Simulation summary

Q: What does r2SCAN give for MnRuSnTi (I-4m2, no. 119)?
A: The max. atomic-sphere spin moment ms is 3.70 Bohr magnetons.

Q: What does r2SCAN give for NPtV₂ (P6₃/mmc, no. 194)?
A: The max. atomic-sphere spin moment ms is 0.43 Bohr magnetons.